Computed values

| compound | symmetry | case | theory | remark | work function φ [eV] |
|---|---|---|---|---|---|
| CrRh3 | P-6m2 | (11-20) surface, 5.3 Å film | DFT-r2SCAN | - | 4.57 |
| Co2P2Zr | - | thin film exposing the (100) face, about 7 Å thick, orientation given in the ordered crystal's axes, with copper in place of the outermost cobalt | HSE12 | doubtful | 4.58 |
| AsIrTe(100) surface | Pmn2_1, No. 31 | 13.8 Å thick layer | DFT (LDA) | - | 5.12 |
| HfInNiPt(110) surface | F-43m, No. 216 | 6.8 Å thick layer | HISS+SOC | - | 4.24 |
| Fe2Ge | - | thin film exposing the (110) face, ca. 11 Å thick | DFT (LDA) | - | 4.74 |
| In2PdZr(001) surface | Cmcm, No. 63 | 3.5 Å thick layer | optB88-vdW | - | 4.31 |
| Cu8In(100) surface | I4/mmm, No. 139 | 15.5 Å thick layer | DFT-HSE06 | - | 4.20 |
| PtS2Se4Ta2 | - | 2D slab | r2SCAN+rVV10 | doubtful | 5.28 |
| In5La4Y(101) surface | P4/mmm, No. 123 | 11.2 Å thick layer | DFT-HSE06 | - | 3.15 |
| Sn3Sb2As | I4/mmm | (001) surface, 17.9 Å film | DFT-PBEsol | - | 4.33 |
| Al7Ca3Mg2(100) surface | C2/m, No. 12 | 9.2 Å thick layer | DFT-r2SCAN | - | 3.43 |
| AgMgPdZr(110) surface | F-43m, No. 216 | 13.9 Å thick layer | DFT-HSE06 | - | 3.76 |
| YAu3Ga2 | C2/m | (100) surface, 15.2 Å film | DFT-HSE06 | - | 4.49 |
| AuCoHf2(001) surface | P2_1/m, No. 11 | 12.2 Å thick layer | HISS | - | 3.07 |
| La2RuSi(11-20) surface | R3m, No. 160 | 4.2 Å thick layer | r2SCAN+SOC | - | 3.26 |
| AuC2Cr4Ge(11-20) surface | P-6m2, No. 187 | 7.2 Å thick layer | DFT-r2SCAN | doubtful | 4.47 |
| La3P2S(11-20) surface | P-3m1, No. 164 | 8.4 Å thick layer | DFT-PBEsol | - | 2.88 |
| BGaTa4(110) surface | P4/mcc, No. 124 | 8.5 Å thick layer | HSE12 | - | 4.05 |
| uranium dibismuthide (UBi2) | P4/nmm, No. 129 | (100) slab, 11.0 Å thick layer | DFT (LDA) | not the ground state | 4.12 |
| MgPd2Sb | Fm-3m | (110) surface, 9.1 Å film | MGGAC | - | 4.40 |
| AuCaGaIn(100) surface | C2/m, No. 12 | 15.6 Å thick layer | DFT-PBEsol | - | 3.20 |
| CuMoZr2(110) surface | P4/mmm, No. 123 | 9.4 Å thick layer | DFT-PBEsol | - | 4.27 |
| Ir2In5 | C2/c | (001) surface, 11.4 Å film | DFT-PBEsol | - | 4.14 |
| LaPd2Sc(110) surface | P4/mmm, No. 123 | 11.9 Å thick layer | MGGAC | - | 2.96 |